DFT results

At the transition-state theory on r2SCAN+rVV10 level, the reaction MoO2Cl2 → MoO2Cl* + Cl* on amorphous HfO2 with 6.7 × 10¹⁴ F atoms/cm² (1.19 nm² cell, gas at 10 Pa) (remark: this method missed its lab check on sticking probabilities; includes a rearrangement of the surface; one patch of a glass that a learned potential made; the product can fall back, so it assumes a further step that takes 1 s; the slab has a lower form; with estimated vibrations) shows a log10 of net reaction events per site per second at 150 °C, disregarding competing reactions of -2.7, a log10 of net reaction events per site per second at 250 °C, disregarding competing reactions of -0.2, a log10 of net reaction events per site per second at 350 °C, disregarding competing reactions of -0.7 and a log10 of net reaction events per site per second at 450 °C, disregarding competing reactions of -2.3.
At the r2SCAN+rVV10 level, tetrakis(dimethylamido)titanium adsorbed on a full inhibitor layer of acetylacetone (enol) (bound by Hacac + OH* → C5H7O2* + H2O; 2.0 per nm²) on amorphous TiO2 with 4.1 OH per 100 Å² of surface (1.46 nm² cell) (remark: one patch of a glass that a learned potential made) shows a shortest Ti–H distance between the molecule and an inhibitor (Ti in the molecule, H in the inhibitor) of 3.06 Å, a height of the precursor's Ti relative to the undisturbed layer's topmost non-H atom of 0.2 Å and a sum of the Bader net atomic charges over the adsorbed molecule of 0.03 e.
At the transition-state theory on r2SCAN+rVV10 level, the reaction MoF6 → MoF4* + F* + F* at a full inhibitor layer of trimethoxy(propyl)silane (bound by Si(nPr)(OMe)3 → SiC5H13O2* + CH2O* + ½ H2; 2.0 per nm²) on bare (110) face of molybdenum (1.54 nm² cell, gas at 10 Pa) (remark: not checked against measurements; from a constrained structure, not a true saddle; the adsorbed precursor is ionized, so this holds only at about one per cell; the inhibitors move aside, over an unknown barrier; the rate leaves out the wait in a deeper state, so may be far too fast; the top may be a constrained point on the way into the layer; with estimated vibrations) shows a log10 of the pre-exponential factor for the reaction from the adsorbed state in s⁻¹ at 400 °C of 12.2 and a lg(k/s⁻¹) for the reaction starting from the adsorbed state, 400 °C of 9.9.
At the transition-state theory on rev-vdW-DF2//r2SCAN+rVV10 level, the reaction [C3H4F3S]* + Ru(EtCp)2 → EtCp* + [C3H4F3S]Ru(EtCp) (Ru(EtCp)2 = bis(ethylcyclopentadienyl)ruthenium) at a full inhibitor layer of CF3C2H4SH (bound by CF3C2H4SH → C3H4SF3* + ½ H2; 5.6 per nm²), less one molecule per cell, on clean TiN(100) surface (1.78 nm² cell, gas at 10 Pa) (remark: not checked against measurements; from a constrained structure, not a true saddle; the final products' energy is unknown; with estimated vibrations) shows a log10 of net reaction events per site per second at 150 °C, disregarding competing reactions of -71.2, a log10 of net reaction events per site per second at 250 °C, disregarding competing reactions of -57.8 and a log10 of net reaction events per site per second at 350 °C, disregarding competing reactions of -48.6.
According to transition-state theory on optB88-vdW//r2SCAN+rVV10, the reaction Si-H* + MoF6 → Si-F* + MoHF5 on H-terminated 4H-SiC(0001) (one H per surface Si atom) (0.98 nm² cell, gas at 10 Pa) (remark: r2SCAN+rVV10 missed its lab check on sticking probabilities; an electron probably moves on adsorption; on the hexagonally stacked one of this polytype's two terraces) has a log10 of net reaction events per site per second at 150 °C, disregarding competing reactions of -13.4, a log10 of net reaction events per site per second at 250 °C, disregarding competing reactions of -10.8, a log10 of net reaction events per site per second at 350 °C, disregarding competing reactions of -9.1 and a log10 of net reaction events per site per second at 450 °C, disregarding competing reactions of -7.8.
According to rev-vdW-DF2//r2SCAN+rVV10, the reaction Ru(acac)3 → C15H20O6Ru* + H* (by C-H scission; Ru(acac)3 = tris(acetylacetonato)ruthenium) on bare (111) face of copper (1.48 nm² cell) (remark: r2SCAN+rVV10 missed its lab check on barriers) has an energy of the transition state with respect to the separated reactants of 0.30 eV.
At the optB88-vdW//r2SCAN+rVV10 level, the reaction Si3H8 → SiH(SiH3)2* + H* on bare Si0.5Ge0.5(100) in the p(2×2) buckled-dimer reconstruction (1.22 nm² cell) (remark: r2SCAN+rVV10 missed its lab check on barriers; a lower path may exist; one random arrangement of the alloy) shows an activation energy Ea referenced to the adsorbed state of 0.43 eV and an energy of the transition state with respect to the separated reactants of -0.40 eV.
According to transition-state theory on optB88-vdW//r2SCAN+rVV10, the reaction Hf(NMe2)4 → C8H23HfN4* + H* (by C-H scission; Hf(NMe2)4 = tetrakis(dimethylamido)hafnium) at a full inhibitor layer of (dimethylamino)trimethylsilane (bound by SiMe3(NMe2) → SiC5H14N* + ½ H2; 2.2 per nm²), less one molecule per cell, on bare (10-10) face of ruthenium (0.92 nm² cell, gas at 10 Pa) (remark: not checked against measurements; assumes that the H is carried off; crowded by its periodic images; its electronic state is in doubt; r2SCAN+rVV10's magnetism here may be an artefact; with estimated vibrations) has a log10 of net reaction events per site per second at 150 °C, disregarding competing reactions of 3.1, a log10 of net reaction events per site per second at 250 °C, disregarding competing reactions of 2.0 and a log10 of net reaction events per site per second at 350 °C, disregarding competing reactions of 0.6.
According to transition-state theory on optB88-vdW//r2SCAN+rVV10, the reaction CCTBA → Co2(CO)5(C6H10)* + CO (CCTBA = dicobalt hexacarbonyl tert-butylacetylene) on amorphous SiO2 with 4.1 OH per 100 Å² of surface (1.45 nm² cell, gas at 10 Pa) (remark: r2SCAN+rVV10 missed its lab check on sticking probabilities; an approximate top, which may be no true saddle; an unconfirmed saddle; one patch of a glass that a learned potential made; the saddle may be that of another motion; the slab has a lower form; with estimated vibrations) has a lg(k/s⁻¹) for the reaction starting from the adsorbed state, 250 °C of -0.2, a decadic logarithm of the reverse reaction rate constant, k in s⁻¹, at 250 °C of 10.5 and a decadic logarithm of the reaction probability per incident molecule at 250 °C of -7.7.
According to transition-state theory on rev-vdW-DF2//r2SCAN+rVV10, the reaction MoCl5 → MoCl5* (between the inhibitors) at a full inhibitor layer of butylphosphonic acid (bound by BuPO3H2 → PC4H10O3* + ½ H2; 5.4 per nm²), less one molecule per cell, on bare (0001) face of cobalt (1.47 nm² cell, gas at 10 Pa) (remark: not checked against measurements; each molecule is taken to wait as the bound ion; from a constrained structure, not a true saddle; the adsorbed precursor is ionized, so this holds only at about one per cell; the inhibitors move aside, over an unknown barrier; the top may be a constrained point on the way into the layer; with estimated vibrations) has a lg(k/s⁻¹) for the reaction starting from the adsorbed state, 400 °C of 0.8.
At the rev-vdW-DF2//r2SCAN+rVV10 level, the reaction N-H* + Hf(NMe2)4 → N-Hf(NMe2)3* + HNMe2 (Hf(NMe2)4 = tetrakis(dimethylamido)hafnium) at a full inhibitor layer of benzoic acid (bound by PhCOOH + NH2* → C7H5O2* + NH3; 4.3 per nm²), less one molecule per cell, on a-Si3N4 surface bearing 4.3 NH2 groups and 4.3 NH groups per nm² (1.16 nm² cell) (remark: not checked against measurements; its edge-sharing tetrahedra may be unusually reactive; one patch of a glass that a learned potential made; the slab has a lower form) shows an E(adsorbed products) − E(separated reactants) of 2.82 eV and a net reaction energy with reactants and products at infinite separation of 1.12 eV.
According to rev-vdW-DF2//r2SCAN+rVV10, the reaction Ru(chd)(CO)2* + H2 → Ru(chd)(CO)(H2)* + CO on hydroxylated monoclinic ZrO2(-111), with 4.5 bridging OH per nm², carrying the product of Ru(chd)(CO)3 → Ru(chd)(CO)2* + CO (1.33 nm² cell) (remark: not checked against measurements) has an activation energy Ea referenced to the adsorbed state of 1.44 eV, an energy of the transition state with respect to the separated reactants of 1.33 eV, an E(adsorbed products) − E(separated reactants) of 1.10 eV, a net reaction energy with reactants and products at infinite separation of 1.40 eV and a by-product desorption energy of 0.30 eV.
At the r2SCAN+rVV10 level, acetic acid adsorbed on bare c-TaN(100) (distorted) (1.54 nm² cell) (remark: a structure isn't fully relaxed; the ideal slab's distortion is peculiar to this cell) shows a Δμz of the cell on adsorption, with z along the outward normal and positive meaning positive end outward of 0.04 e Å, a Φ(with adsorbate) − Φ(without adsorbate) of -0.02 eV and a ZPE correction to the adsorption energy of -0.02 eV.
According to transition-state theory on r2SCAN+rVV10, the reaction HfCl4 → HfCl3* + Cl* at a full inhibitor layer of (tert-butyl)(dimethylamino)dimethylsilane (bound by SiMe2(tBu)(NMe2) → SiC8H20N* + ½ H2; 2.0 per nm²) on bare (110) face of tungsten (1.48 nm² cell, gas at 10 Pa) (remark: not checked against measurements; from a constrained structure, not a true saddle; the inhibitors move aside, over an unknown barrier; the top may be a constrained point on the way into the layer; with estimated vibrations) has an Arrhenius parameter Ea for the rate constant from the adsorbed state at 250 °C of 1.57 eV, a log10 of the pre-exponential factor for the reaction from the adsorbed state in s⁻¹ at 250 °C of 12.1, a lg(k/s⁻¹) for the reaction starting from the adsorbed state, 250 °C of -3.1, a decadic logarithm of the reverse reaction rate constant, k in s⁻¹, at 250 °C of -9.0 and a decadic logarithm of the reaction probability per incident molecule at 250 °C of -16.0.
According to optB88-vdW//r2SCAN+rVV10, the reaction O-H* + Hf(NMe2)4 → O-Hf(NMe2)3* + HNMe2 (Hf(NMe2)4 = tetrakis(dimethylamido)hafnium) on hexagonal-phase La2O3(0001) hydroxylated to 10.0 OH groups/nm² (1.20 nm² cell) (remark: r2SCAN+rVV10 missed its lab check on barriers; a lower path may exist; includes a rearrangement of the surface; other bonds change too; the slab has a lower form; the surface has many forms, and lower ones may exist) has an activation energy Ea referenced to the adsorbed state of 0.22 eV.
According to transition-state theory on rev-vdW-DF2//r2SCAN+rVV10, the reaction Si-H* + Mo(NtBu)2(NMe2)2 → Si-Mo(NtBu)2(NMe2)* + HNMe2 (Mo(NtBu)2(NMe2)2 = bis(tert-butylimido)bis(dimethylamido)molybdenum) on Si(100)-(2×1) with two H per dimer, one on each dimer atom (2.36 nm² cell, gas at 10 Pa) (remark: this method missed its lab check on sticking probabilities; a higher saddle may lie on the way) has an Arrhenius parameter Ea for the rate constant from the adsorbed state at 250 °C of 0.50 eV, a lg(k/s⁻¹) for the reaction starting from the adsorbed state, 250 °C of 8.5 and a decadic logarithm of the reaction probability per incident molecule at 250 °C of -5.9.
According to r2SCAN+rVV10, the reaction O-H* + MoOCl4 → O-MoOCl3* + HCl on hydroxylated rutile SnO2(110), with 4.7 terminal OH and 4.7 bridging OH per nm² (1.29 nm² cell) (remark: this method missed its lab check on barriers; a higher saddle may lie on the way; a lower path may exist; other bonds change too; sensitive to the slab's thickness; the products lie above the transition state; the saddle covers only an earlier part of the step; the saddle covers only part of the step; the saddle may be that of another motion) has a maximum activation energy from any minimum along the reaction path of 0.27 eV.
At the r2SCAN+rVV10 level, the reaction O-H* + HfCl4 → O-HfCl3* + HCl at a full inhibitor layer of butylphosphonic acid (bound by BuPO3H2 → PC4H10O3* + H*; 2.8 per nm²) on OH-covered wurtzite CoO(0001) (5.7 bridging OH/nm²) as a model for the native oxide on Co (1.40 nm² cell) (remark: an unconfirmed saddle; other bonds change too) shows a Bader net atomic charge of the reacting O at the saddle point of -1.28 e, a Bader net atomic charge of the reacting H at the saddle point of 0.61 e, a Bader net atomic charge of the reacting Hf at the saddle point of 2.62 e and a Bader net atomic charge of the reacting Cl at the saddle point of -0.72 e.
According to transition-state theory on r2SCAN+rVV10, the reaction Ru(cymene)* + H2 → Ru(H2)* + cymene on amorphous MoO3 with 4.1 OH per nm² (a model of molybdenum's native oxide), carrying the product of Ru(cymene)(chd) → Ru(cymene)* + chd (1.46 nm² cell, gas at 10 Pa) (remark: not checked against measurements; a lower path may exist; from a constrained structure, not a true saddle; includes a rearrangement of the surface; one patch of a glass that a learned potential made; the precursor's own reaction is doubtful; with estimated vibrations) has an Arrhenius parameter Ea for the rate constant from the adsorbed state at 250 °C of 1.17 eV, a log10 of the pre-exponential factor for the reaction from the adsorbed state in s⁻¹ at 250 °C of 14.2 and a lg(k/s⁻¹) for the reaction starting from the adsorbed state, 250 °C of 3.0.
At the transition-state theory on ωB97M-V//r2SCAN+rVV10 level, the reaction [C6H5N]H* + InCp → [C6H5N]In* + CpH (InCp = (cyclopentadienyl)indium) at a full inhibitor layer of aniline (bound by aniline + OH* → C6H6N* + H2O; 4.5 per nm²), less one molecule per cell, on amorphous Al2O3 with 7.2 OH per 100 Å² of surface (1.11 nm² cell, gas at 10 Pa) (remark: not checked against measurements; one patch of a glass that a learned potential made; the slab has a lower form; with estimated vibrations) shows a log10 of net reaction events per site per second at 150 °C, disregarding competing reactions of -11.7, a log10 of net reaction events per site per second at 250 °C, disregarding competing reactions of -9.4 and a log10 of net reaction events per site per second at 350 °C, disregarding competing reactions of -7.9.
At the r2SCAN+rVV10 level, H2O adsorbed on a full inhibitor layer of acetic acid (bound by AcOH → C2H3O2* + H*; 3.2 per nm²) on bare C54-TiSi2(001) (1.57 nm² cell) (remark: includes a rearrangement of the surface; the slab has a lower form) shows a Δμz of the cell on adsorption, with z along the outward normal and positive meaning positive end outward of 0.12 e Å, a Φ(with adsorbate) − Φ(without adsorbate) of -0.13 eV, a ZPE correction to the adsorption energy of 0.14 eV and an entropy change on adsorption (harmonic approximation, 250 °C, 1 bar) of -151 J/(mol K).
At the r2SCAN+rVV10 level, tetrakis(ethylmethylamido)hafnium adsorbed on amorphous InGaZnO4 with 6.9 OH per 100 Å² of surface (2.33 nm² cell) (remark: not checked against measurements; includes a rearrangement of the surface; one patch of a glass that a learned potential made; the adsorbed molecule has a nearly broken bond; the slab has a lower form) shows an adsorption energy for molecular (undissociated) adsorption, negative if favorable of -2.62 eV.